Simulation summary

PET-MAD-S 1.6+D3(BJ) (machine-learned potential) predicts that RbCaH2F [P4/mmm] has a V/N of 18 Å3/atom.

DFT-HSE06 predicts that TiRhAl5 [P4/mmm] has a polycrystalline shear modulus in the Voigt-Reuss-Hill approximation of 72.95 GPa, an aggregate Young's modulus Y (VRH) of 183.2 GPa, a C11 of 233.7 GPa, a C12 of 58.47 GPa, a C13 of 75.24 GPa and a C33 of 239.0 GPa.

DFT-PBEsol predicts that Y2BiO2 [I4/mmm] has a DOS within ~0.2 eV of E_F of 0.120 states/eV per atom.

AFQMC gives KTlS [P3m1] an atomization energy per atom of 2.882 eV atom⁻¹.

SOGGA11 predicts that Pb2SrS3 [Immm] has a lowest optical phonon frequency at Γ (imaginary shown as negative) of 56.88 cm^-1.

DFT-HSE06 predicts that Y6TeO12 [R-3] (remark: without LO-TO splitting) has a highest-frequency Γ mode without LO–TO splitting of 723 cm^-1.

r2SCAN+D3(BJ)-ATM gives Na2YAuI5Br [P1] a V/N of 36 Å3/atom.

DFT-PBEsol gives CdAg2VS4 [I-4] a lowest optical phonon frequency at Γ (imaginary shown as negative) of 34.82 cm^-1.